Calculated properties

transition-state theory on HSE06-D3(BJ)//r2SCAN+rVV10 gives WCl5 adsorbed on non-crystalline Al2O3 with 7.2 surface OH groups per square nanometer (1.11 nm² slab cell, gas phase at 10 Pa) (remark: not checked against measurements; includes a surface proton's move; one patch of a glass that a learned potential made; the adsorbed molecule has a nearly broken bond; the slab has a lower form) a log10 of the equilibrium fractional coverage by the intact molecule at 250 °C, ignoring reactions of 0.0. transition-state theory on r2SCAN+rVV10 gives MoCl5 adsorbed on a full inhibitor layer of pentanenitrile (bound by BuCN → C5H8N* + ½ H2; 2.7 per nm²), less one molecule per cell, on clean W(110) surface (1.48 nm² slab cell, gas phase at 10 Pa) (remark: not checked against measurements; with estimated vibrations) a log10 of the equilibrium fractional coverage by the intact molecule at 400 °C, ignoring reactions of 0.0. transition-state theory on optB88-vdW//r2SCAN+rVV10 predicts that TiCl4 adsorbed on a full inhibitor layer of bis(dimethylamino)dimethylsilane (bound by SiMe2(NMe2)2 + H* → SiC4H12N* + C2H7N; 2.1 per nm²), less one molecule per cell, on amorphous SiO2 with 4.1 OH per nm² (1.45 nm² cell, gas at 10 Pa) (remark: not checked against measurements; one patch of a glass that a learned potential made; the reference layer relaxed to a lower form; the slab has a lower form; with estimated vibrations) has a log10 of the equilibrium fractional coverage by the intact molecule at 250 °C, ignoring reactions of -7.8. transition-state theory on HSE06-D3(BJ)//r2SCAN+rVV10 predicts that octylphosphonic acid adsorbed on amorphous Si3N4 with 4.3 NH2 and 4.3 NH per nm² (2.33 nm² cell, gas at 10 Pa) (remark: not checked against measurements; one patch of a glass that a learned potential made; the slab has a lower form) has a log10 of the equilibrium fractional coverage by the intact molecule at 250 °C, ignoring reactions of 0.0.